Simulation summary

- rhombohedral strontium titanium oxide (SrTi<sub>4</sub>O<sub>8</sub>) (R-3m, #166), Y<sub>Sr</sub>, 1 in 4: r²SCAN+SOC substitution energy 0.0 eV
- tetragonal magnesium lanthanum cobalt carbide (MgLa<sub>2</sub>CoC) (P4/mmm, #123), B<sub>C</sub>, 1 in 6: r²SCAN+rVV10 substitution energy 0.6 eV
- orthorhombic ordered Ga<sub>0.25</sub>Al<sub>0.75</sub>P<sub>0.5</sub>As<sub>0.5</sub> (Cmm2, #35), Ge<sub>Ga</sub>, 1 in 4: DFT-LDA (remark: doubtful: it includes the strain energy of another functional's geometry) substitution energy 1.5 eV
- tetragonal magnesium silicide (Mg<sub>3</sub>Si<sub>2</sub>) (P4/mbm, #127), Ge<sub>Si</sub>, 1 in 16: AM05 (remark: doubtful: it includes the strain energy of another functional's geometry) substitution energy -0.2 eV
- orthorhombic titanium nitride (Ti<sub>4</sub>N) (Cmmm, #65), As<sub>N</sub>, 1 in 6: SOGGA (remark: doubtful: it includes the strain energy of another functional's geometry) substitution energy 4.6 eV
- monoclinic SnSrGeO<sub>5</sub> (C2/c, #15), Si<sub>Sn</sub>, 1 in 4: HSE06 hybrid DFT substitution energy -2.3 eV
- orthorhombic sodium indium oxide (Na<sub>5</sub>InO<sub>4</sub>) (Pmmn, #59), S<sub>O</sub> (site 1 of 2), 1 in 16: r²SCAN+D3(BJ) substitution energy 1.2 eV
- trigonal ordered TaW<sub>0.5</sub>Mo<sub>0.5</sub>C<sub>2</sub> (P3m1, #156), Nb<sub>Ta</sub> (site 1 of 2), 1 in 8: PET-MAD-S 1.6 (machine-learned potential) substitution energy -0.2 eV